Simulation summary

Task: estimate the DFT-LDA result for oxygen-deficient ferroelectric o-phase Hf0.75Zr0.25O2 (Pca2_1), uncompensated, O-site vacancy fraction 1.56% (zero pressure, single Hf24Zr8O63 SQS realization, lowest switching path found with all atoms free to move independently, 32 f.u.) (remark: not checked against measurements; a path that begins at a vacancy wasn't tried).
Answer: ferroelectric switching barrier 55.5 meV per formula unit

Task: estimate the r2SCAN+rVV10 result for polar o-ZrO2 with 6.25% of the cations replaced by Ti ((111) film under -1% biaxial strain, one quasirandom Zr30Ti2O64 supercell, lowest of the unconstrained polarization-reversal paths found, 32 f.u. reversed) (remark: not checked against measurements).
Answer: ferroelectric switching barrier 28.2 meV per formula unit

Q: What does GGA-PBEsol give for wurtzite Al0.67Sc0.33N with Mg on 4.17% of the cation sites and O on 4.17% of the anion sites (stress-free, one quasi-random Al30Sc16Mg2N46O2 cell, uniform polarization reversal through the layered hexagonal structure) (remark: not checked against measurements)?
A: The ferroelectric switching barrier is 43.6 meV per formula unit and the reaction energy of polarization switching, E_final − E_initial, without dopant rearrangement is 5.8 meV per formula unit.

Q: What does GGA-PBEsol give for polar orthorhombic (Pca21) Hf0.5Zr0.5O2 with La on 6.25% of the cation sites, Ge on 3.12% of the cation sites and compensating vacancies on 1.56% of the O sites (stress-free, one quasi-random Zr15Hf14La2GeO63 cell, uniform polarization reversal with the polar and spacer layers swapping roles) (remark: not checked against measurements; includes an atom's hop to another site)?
A: The ferroelectric switching barrier is 31.7 meV per formula unit, the reaction energy of polarization switching, E_final − E_initial, without dopant rearrangement is -4.8 meV per formula unit and the half of the polarisation reversal 2P_s along the c-axis is 48.5 μC/cm².

Task: estimate the r²SCAN result for polar orthorhombic (Pca21) ZrO2 with Mg on 3.12% of the cation sites and compensating vacancies on 1.56% of the O sites ((111) film with ε_xx = ε_yy = +2% in the film plane, one Zr31MgO63 SQS supercell, homogeneous reversal, former spacer layers carrying the polarization afterwards and former polar layers acting as spacers) (remark: not checked against measurements).
Answer: ferroelectric switching barrier 26.9 meV per formula unit, reaction energy of polarization switching, E_final − E_initial, without dopant rearrangement 12.8 meV per formula unit and half of the polarisation reversal 2P_s along the c-axis 41.1 μC/cm²

Q: What does GGA-PBEsol give for zinc- and hafnium-codoped wurtzite GaN, with 8.33% and 8.33% of cation sites occupied, respectively (zero pressure, single Ga40Zn4Hf4N48 SQS realization, lowest switching path found with all atoms free to move independently, 48 f.u.) (remark: not checked against measurements)?
A: The ferroelectric switching barrier is 96.0 meV per formula unit.

Q: What does DFT-LDA give for wurtzite Al0.75Sc0.25N with Ge on 18.8% of the cation sites and compensating vacancies on 6.25% of the cation sites (stress-free, one quasi-random Al24Sc12Ge9N48 cell, uniform polarization reversal through the layered hexagonal structure) (remark: not checked against measurements)?
A: The ferroelectric switching barrier is 120.1 meV per formula unit, the reaction energy of polarization switching, E_final − E_initial, without dopant rearrangement is 11.6 meV per formula unit and the half of the polarisation reversal 2P_s along the c-axis is 109.9 μC/cm².

Q: What does GGA-PBEsol give for Sc,F-codoped polar orthorhombic Hf0.5Zr0.5O2 (Pca2₁) with Sc on 6.25% of cation sites and F on 3.12% of anion sites (no applied stress, one quasirandom Hf15Zr15Sc2O62F2 supercell, single-domain homogeneous reversal by way of the T phase (P4_2/nmc)) (remark: not checked against measurements)?
A: The ferroelectric switching barrier is 61.8 meV per formula unit, the reaction energy of polarization switching, E_final − E_initial, without dopant rearrangement is 7.8 meV per formula unit and the half of the polarisation reversal 2P_s along the c-axis is 51.8 μC/cm².

Q: What does DFT-LDA give for magnesium- and zirconium-codoped wurtzite AlN, with 4.17% and 4.17% of cation sites occupied, respectively (zero pressure, single Al44Mg2Zr2N48 SQS realization, lowest switching path found with all atoms free to move independently, 48 f.u.) (remark: not checked against measurements)?
A: The ferroelectric switching barrier is 87.5 meV per formula unit.

Task: estimate the r2SCAN+rVV10 result for polar orthorhombic (Pca21) ZrO2 with Gd on 6.25% of the cation sites and compensating vacancies on 1.56% of the O sites ((111) film with ε_xx = ε_yy = -1% in the film plane, one Zr30Gd2O63 SQS supercell, homogeneous reversal, former spacer layers carrying the polarization afterwards and former polar layers acting as spacers) (remark: not checked against measurements).
Answer: ferroelectric switching barrier 21.4 meV per formula unit, reaction energy of polarization switching, E_final − E_initial, without dopant rearrangement 9.0 meV per formula unit, half of the polarisation reversal 2P_s along the c-axis 49.6 μC/cm² and spontaneous polarization along the film normal 29.1 μC/cm²

Task: estimate the HSE06 on r2SCAN+rVV10 geometries result for polar orthorhombic (Pca21) HfO2 with Ti on 6.25% of the cation sites ((111) film at +2% biaxial strain, one quasi-random Hf30Ti2O64 cell, uniform polarization reversal through the tetragonal structure) (remark: not checked against measurements; the tetragonal structure is distorted).
Answer: ferroelectric switching barrier 62.1 meV per formula unit

Task: estimate the GGA-PBEsol result for wurtzite GaN doped with 41.7% Sc on the cation sites ((0001) film under -1% biaxial strain, one quasirandom Ga28Sc20N48 supercell, lowest of the unconstrained polarization-reversal paths found, 48 f.u. reversed) (remark: not checked against measurements).
Answer: ferroelectric switching barrier 74.0 meV per formula unit

Q: What does r²SCAN give for polar orthorhombic (Pca21) ZrO2 with Al on 12.5% of the cation sites, Ti on 6.25% of the cation sites and compensating vacancies on 3.12% of the O sites (stress-free, one quasi-random Zr26Al4Ti2O62 cell, uniform polarization reversal with the polar and spacer layers swapping roles) (remark: not checked against measurements)?
A: The ferroelectric switching barrier is 21.5 meV per formula unit, the reaction energy of polarization switching, E_final − E_initial, without dopant rearrangement is 4.0 meV per formula unit and the half of the polarisation reversal 2P_s along the c-axis is 37.3 μC/cm².

Q: What does r²SCAN give for polar orthorhombic (Pca21) Hf0.5Zr0.5O2 with Sc on 12.5% of the cation sites and compensating vacancies on 3.12% of the O sites (0 GPa, one Hf14Zr14Sc4O62 quasirandom supercell, spatially uniform +P to −P switching, cross-plane oxygen motion through Pbcm) (remark: not checked against measurements)?
A: The ferroelectric switching barrier is 185.8 meV per formula unit, the reaction energy of polarization switching, E_final − E_initial, without dopant rearrangement is 14.5 meV per formula unit and the half of the polarisation reversal 2P_s along the c-axis is 73.5 μC/cm².

Task: estimate the HSE06 on r2SCAN+rVV10 geometries result for wurtzite AlN with B on 16.7% of the cation sites ((0001) film at -2% biaxial strain, one quasi-random Al40B8N48 cell, uniform polarization reversal through the layered hexagonal structure) (remark: not checked against measurements).
Answer: ferroelectric switching barrier 435.6 meV per formula unit

Q: What does r²SCAN give for Mo-doped polar orthorhombic (Pca2_1) Hf0.5Zr0.5O2 with Mo on 12.5% of the cation sites and compensating vacancies on 6.25% of the cation sites (zero pressure, single Zr14Hf12Mo4O64 SQS realization, lowest switching path found with all atoms free to move independently, 32 f.u.) (remark: not checked against measurements)?
A: The ferroelectric switching barrier is 34.7 meV per formula unit.

Q: What does GGA-PBEsol give for wurtzite Al0.83Sc0.17N doped with 12.5% La on the cation sites (zero pressure, single Al34Sc8La6N48 SQS realization, lowest switching path found with all atoms free to move independently, 48 f.u.) (remark: not checked against measurements)?
A: The ferroelectric switching barrier is 24.7 meV per formula unit.

Task: estimate the DFT-LDA result for wurtzite Al0.75Sc0.25N doped with 2.08% Gd on the cation sites (unstressed, one Al35Sc12GdN48 SQS, uniform polarity inversion across the flat-layer hexagonal state) (remark: not checked against measurements).
Answer: ferroelectric switching barrier 88.7 meV per formula unit and reaction energy of polarization switching, E_final − E_initial, without dopant rearrangement 8.9 meV per formula unit

Q: What does r²SCAN give for Al,F-codoped polar orthorhombic ZrO2 (Pca2₁) with Al on 12.5% of cation sites and F on 6.25% of anion sites (no applied stress, one quasirandom Zr28Al4O60F4 supercell, single-domain homogeneous reversal by way of the T phase (P4_2/nmc)) (remark: not checked against measurements; the polar phase is strongly distorted; a more distorted form of the stress-free polar phase is lower)?
A: The ferroelectric switching barrier is 33.7 meV per formula unit, the reaction energy of polarization switching, E_final − E_initial, without dopant rearrangement is 28.3 meV per formula unit and the half of the polarisation reversal 2P_s along the c-axis is 24.0 μC/cm².

Task: estimate the r²SCAN result for polar orthorhombic (Pca21) HfO2 with La on 6.25% of the cation sites, Ce on 3.12% of the cation sites and compensating vacancies on 1.56% of the O sites (stress-free, one quasi-random Hf29La2CeO63 cell, uniform polarization reversal with oxygen crossing the cation planes, through Pbcm) (remark: not checked against measurements).
Answer: ferroelectric switching barrier 158.4 meV per formula unit, reaction energy of polarization switching, E_final − E_initial, without dopant rearrangement -1.3 meV per formula unit and half of the polarisation reversal 2P_s along the c-axis 69.9 μC/cm²

Q: What does r2SCAN+rVV10 give for wurtzite GaN doped with 8.33% Er on the cation sites (unstressed, one Ga44Er4N48 SQS, uniform polarity inversion across the flat-layer hexagonal state) (remark: not checked against measurements)?
A: The ferroelectric switching barrier is 417.1 meV per formula unit, the reaction energy of polarization switching, E_final − E_initial, without dopant rearrangement is 0.2 meV per formula unit and the half of the polarisation reversal 2P_s along the c-axis is 127.8 μC/cm².

Task: estimate the r²SCAN result for wurtzite GaN doped with 41.7% Y on the cation sites (zero pressure, single Ga28Y20N48 SQS realization, lowest switching path found with all atoms free to move independently, 48 f.u.) (remark: not checked against measurements).
Answer: ferroelectric switching barrier 43.2 meV per formula unit

Q: What does r²SCAN give for polar orthorhombic (Pca21) Hf0.5Zr0.5O2 with Lu on 12.5% of the cation sites and compensating vacancies on 3.12% of the O sites (at zero stress, one Hf14Zr14Lu4O62 SQS realization, spatially uniform switching, roles of polar and spacer layers exchanged) (remark: not checked against measurements)?
A: The ferroelectric switching barrier is 39.2 meV per formula unit, the reaction energy of polarization switching, E_final − E_initial, without dopant rearrangement is 34.9 meV per formula unit and the half of the polarisation reversal 2P_s along the c-axis is 40.4 μC/cm².

Task: estimate the DFT-LDA result for polar o-HfO2 with 6.25% of the cations replaced by Si (zero pressure, single Hf30Si2O64 SQS realization, lowest switching path found with all atoms free to move independently, 32 f.u.) (remark: not checked against measurements; the path passes a structure below both polar states).
Answer: ferroelectric switching barrier 12.5 meV per formula unit